First-principles data

Calculations on HfCuGa2 [Cmcm] (at 2 GPa) with r2SCAN yield a longest Ga–X distance (X = first-shell neighbor) of 3.228 angstrom and a volume strain εV of -1.494 %.
Calculations on InGa4N5 [Cm] (pressure: 1.5 GPa) with r2SCAN yield a longest Ga–X distance (X = first-shell neighbor) of 1.967 angstrom and a volume strain εV of -0.807 %.
Calculations on Ga2TaSbO8 [Cmmm] (at 6 GPa) with HSE06 yield a longest Ga–X distance (X = first-shell neighbor) of 1.989 angstrom and a volume strain εV of -2.659 %.
Calculations on In3GaAl2As6 [Cm] (biaxially strained by +1.2% in the (001) plane) with HSE06 yield a longest Ga–X distance (X = first-shell neighbor) of 2.511 angstrom and a strain component in the direction normal to (001) of -0.957 %.